crystal; system; theory; remark; result
phosphorus-doped 4H-SiC (P6_3mc) containing 3.0×10²¹ cm⁻³ of substitutional P_C (6.25% of that sublattice); periodic array of neutral dopants, site beside 4 Si (hexagonal), at the undoped r2SCAN lattice, site symmetry 3m, no spin-orbit coupling; LAK on r2SCAN geometries; "not checked against measurements; another form is close in energy, and other methods may prefer it; its carriers are neither clearly free nor bound"; "shift of the valence band edge on doping (aligned at the host's cores) 0.327 eV; spectral weight kept by the valence band edge 64 %; share of the valence band edge on P 26 %"
the reactant complex of the gas-phase ligand exchange WO2Cl2 + Zn(C2H5)2 → WO2(C2H5)Cl + Zn(C2H5)Cl; singlet; ωB97X-D3(BJ); -; "W-Cl distance (bond that the reaction breaks) 2.24 Å; W-Cl Mayer bond order (bond that the reaction breaks) 1.13; Zn-C distance (bond that the reaction breaks) 1.97 Å; Zn-C Mayer bond order (bond that the reaction breaks) 0.95; W-C distance (bond that the reaction forms) 3.71 Å; W-C Mayer bond order (bond that the reaction forms) 0.03"
amorphous In-Ga-Zn oxide (In:Ga:Zn = 3:1:2); "Zn atom (bonded to 4 O; 2.86 Å from the defect) at an O vacancy (charge 0; the missing O was bonded to 1 In, 1 Ga and 2 Zn; nearest metals Ga at 1.7 Å, In at 1.9 Å, Zn at 2.4 Å, Zn at 2.9 Å and Zn at 2.9 Å)"; r2SCAN; "not checked against measurements; a learned potential made the glass; includes a lasting rearrangement of the glass; with the core hole its sign may differ"; "initial-state Zn 1s binding-energy shift (relative to its element's mean in the defect-free film) 0.34 eV; initial-state Zn 1s binding-energy shift (relative to the same atom without the defect) 0.40 eV"
the aqueous cleavage of the Si-F bond of SiH3-F by OH⁻; 3 further explicit waters, etchant at 1 mol/L, associative path; ωB97M-V/SMD//B3LYP-D4; this method missed its lab check; "electronic energy of the reactant complex relative to the separated reactants -14.0 kJ/mol; electronic energy of the intermediate relative to the separated reactants (adduct) -88.1 kJ/mol; electronic energy of the second transition state relative to the separated reactants (Si-F breaks) -80.3 kJ/mol; electronic energy of the product complex relative to the separated reactants -93.5 kJ/mol"